Simulation summary

| formula | space group | case | functional | remark | result |
|---|---|---|---|---|---|
| Cd3Zn5S6Te2 | P3m1 | -1.6% biaxial strain in the (0001) plane | SevenNet-0+D3(BJ) (machine-learned potential) | - | strain energy per atom 3.802 meV/atom; half-trace of the in-plane stress tensor (compression negative) -1.637 GPa |
| C14H14N4O4 | P-1, triclinic | (001) biaxial strain, ε_∥ = +3%, ε_⊥ = 0 | r2SCAN+rVV10 | - | strain energy per atom 2.857 meV/atom; half-trace of the in-plane stress tensor (compression negative) 1.466 GPa |
| Cs2YScSe4 | P-3m1, trigonal | ε_biax = +1.2% in the (11-20) plane | BEEF-vdW | - | strain energy per atom 1.940 meV/atom; half-trace of the in-plane stress tensor (compression negative) 0.838 GPa |
| CsRbNbCl4Br2 | I-4m2, tetragonal | uniaxial strain ε = -1.5% along [001] | SevenNet-l3i5 (machine-learned potential) | - | strain energy per atom 0.155 meV/atom; longitudinal stress in uniaxial tension (+) or compression (−) -0.098 GPa |
| Ba2IrO4 | I4/mmm | -1% biaxial strain in the (001) plane | PET-OMat-S (machine-learned potential) | - | strain energy per atom 2.454 meV/atom; half-trace of the in-plane stress tensor (compression negative) -2.579 GPa |
| Ag5Cu3 | Amm2 | +0.8% uniaxial strain along [010] | PBEsol | doubtful | strain energy per atom 0.245 meV/atom |
| Cu6GaSb | Pmm2, orthorhombic | +6.75% shear, axes [001] and [100] | PET-OMat-S (machine-learned potential) | - | strain energy per atom 9.547 meV/atom; σ_shear 3.199 GPa |
| Zr27O49 | P3m1, trigonal | ε_biax = -0.8% in the (11-20) plane | r2SCAN | - | strain energy per atom 1.702 meV/atom; half-trace of the in-plane stress tensor (compression negative) -2.996 GPa |
| Pb4Bi4Se5Te5 | Pm, monoclinic | ε_biax = +2.4% in the (001) plane | r2SCAN+rVV10 | - | strain energy per atom 7.789 meV/atom; half-trace of the in-plane stress tensor (compression negative) 1.614 GPa |
| Li2CN2 | I4/mmm | -0.5% biaxial strain in the (001) plane | PET-OMat-S (machine-learned potential) | - | strain energy per atom 0.125 meV/atom; half-trace of the in-plane stress tensor (compression negative) -0.336 GPa |
| Fe2Co4Si3Ge | Pmm2, orthorhombic | uniaxial strain ε = +2% along [001] | PET-OMat-S (machine-learned potential) | - | strain energy per atom 3.278 meV/atom; longitudinal stress in uniaxial tension (+) or compression (−) 4.120 GPa |
| ordered Sn0.125Ge0.8125Si0.0625 | P3m1, trigonal | +3.6% shear, axes [0001] and [11-20] | r2SCAN | - | strain energy per atom 3.985 meV/atom; σ_shear 1.464 GPa |